We ran DFT (PBEsol) on Na₂ZrMoO₆ [R3, No. 146] and found that its density is 4.516 g/cm³, its mean distance to the nearest neighbour is 2.018 Å and its lattice constant a is 5.522 Å.

We ran WC on MnFe₂ [C2/m, No. 12] (+2.4% axial strain in the [001] direction) and found that its calculated band gap is 0.0 eV.